First-principles data

According to LDA, a neutral nickel antisite on the iridium site (next to 10 Ir and 2 Ni) in orthorhombic Ir3Ni (space group Pmmm) (32-site supercell, μ_Ir at the Ir-rich limit) (remark: doubtful: it includes the strain energy of another functional's geometry) has an E_f of 0.4 eV.
According to GAM, a neutral Sn-on-S antisite (next to 1 Pt and 2 Sn) in Sn3PtS8 (space group R-3m) (24-atom cell, from the pure elements) (remark: doubtful: it includes the strain energy of another functional's geometry) has an E_f of 1.0 eV.
At the PET-OMAD-S (machine-learned potential) level, Ti10PdPt (space group C2/m) shows an incompressibility of 118 GPa.
According to PET-OMat-S (machine-learned potential), Ag substituting for Cu (site 1 of 2) in Cu3SbSe4 (space group I-42m) (1 in 12) has a ΔE_sub of 0.2 eV.